DFT results

## corundum-type indium(III) sulfide, (0001)-oriented surface
r2SCAN meta-GGA results
surface energy σ: 0.2 J m⁻²

## stannite copper zinc germanium selenide, (110)-oriented surface
r2SCAN meta-GGA results
surface energy σ: 0.5 J m⁻²

## Fe13Co2 (#12), (31-3)-oriented surface
r2SCAN meta-GGA results
surface energy σ: 2.6 J m⁻²

## AgTe5 (#63), (021)-oriented surface
r²SCAN+rVV10 results
surface energy σ: 0.4 J m⁻²

## MnFeAl (P4/nmm), (102) surface
r2SCAN meta-GGA results
surface energy σ: 1.8 J m⁻²

## Y4Si3 (#220), (211)-oriented surface
r2SCAN meta-GGA results
surface energy σ: 1.3 J m⁻²

## MnFe7 (Im-3m), (100) surface
r2SCAN meta-GGA results
surface energy σ: 2.1 J m⁻²

## HgGeS (P21/m), (101) surface
r²SCAN+rVV10 results
surface energy σ: 0.3 J m⁻²

## Co8Zn (I4/mmm), (211) surface
r2SCAN meta-GGA results
surface energy σ: 2.5 J m⁻²

## Fe4Ni (#87), (121)-oriented surface
r2SCAN meta-GGA results
surface energy σ: 2.4 J m⁻²

## Mn7PdN2 (#123), (100)-oriented surface
r2SCAN meta-GGA results
surface energy σ: 1.4 J m⁻²

## CdIn2SnAs4 (#121), (102)-oriented surface
r2SCAN meta-GGA results
surface energy σ: 0.6 J m⁻²

## Co21Sn2B6 (#225), (110)-oriented surface
r2SCAN meta-GGA results
surface energy σ: 2.4 J m⁻²

## Ti2In (#164), (11-20)-oriented surface
r2SCAN meta-GGA results
surface energy σ: 1.6 J m⁻²

## V3Mo2B6 (#65), (081)-oriented surface
r2SCAN meta-GGA results
surface energy σ: 3.0 J m⁻²

## HgInAsSe (R3m), (01-15) surface
r²SCAN+rVV10 results
surface energy σ: 0.6 J m⁻²